First-principles data

Crystal & Symmetry & Case & Functional & Remark & Result \\
\hline
V₂TiSi₂C₅ & P3m1, trigonal & same cell size and shape as TiNb₂Si₂C₅ & DFT-r2SCAN & without LO-TO splitting & top zone-centre optical mode 716 1/cm \\
PbPdF₆ & R3̄, rhombohedral & -1% equibiaxial strain in (0001) & DFT-r2SCAN & doubtful: two programs disagree under PBEsol & a 5.256 Å; c-axis lattice parameter 15.30 Å \\